DFT results

According to HSE06 on r2SCAN geometries, a Ga atom (bonded to 4 O at 1.81 to 1.91 Å) in amorphous Ga-Zn oxide (Ga:Zn = 5:1) (defect-free, quenched sample 6) (remark: such values missed their lab check; a learned potential made the glass) has a quadrupole coupling C_Q of ⁷¹Ga of 27.0 MHz.
According to r²SCAN, a Ga atom (bonded to 4 O; 3.89 Å from the defect) at interstitial H (charge -1; as H on metal; nearest metals Ga at 1.5 Å, Ga at 2.6 Å, Ga at 2.6 Å, In at 2.9 Å and Zn at 3.2 Å) in amorphous indium gallium zinc oxide with an atomic ratio of In:Ga:Zn = 1:4:1 (remark: such values missed their lab check; a learned potential made the glass; usually not the lowest form at this charge; includes a lasting rearrangement of the glass) has a quadrupole coupling C_Q of ⁷¹Ga of -15.6 MHz and a field-gradient asymmetry η of 0.12.
According to r²SCAN, a Ga atom (bonded to 4 O; 3.46 Å from the defect) at interstitial H (charge -1; as H on metal; nearest metals Ga at 1.5 Å, In at 2.3 Å, Ga at 2.3 Å, Ga at 3.5 Å and Ga at 3.5 Å) in amorphous InGaO_x (In/Ga = 1/5) (remark: such values missed their lab check; a learned potential made the glass; usually not the lowest form at this charge; includes a lasting rearrangement of the glass) has a quadrupole coupling C_Q of ⁷¹Ga of 17.7 MHz and a field-gradient asymmetry η of 0.33.
According to r²SCAN, a Ga atom (bonded to 5 O at 1.86 to 2.09 Å) in amorphous Ga-Zn oxide (Ga:Zn = 2:1) (defect-free, quenched sample 3) (remark: such values missed their lab check; a learned potential made the glass) has a quadrupole coupling C_Q of ⁷¹Ga of -11.0 MHz and a field-gradient asymmetry η of 0.84.